DFT results

Task: estimate the PBEsol+D3 result for trigonal ordered AlSe₀.₇₅S₀.₂₅ (P3m1, No. 156).
Answer: conduction-band effective mass 0.67 m₀

Q: What does r²SCAN give for zinc-blende CdTe (F-43m)?
A: The conduction-band effective mass is 0.09 m₀.
In the lab, CdTe (F-43m) shows an electron mass of 0.11 m_e (298 K).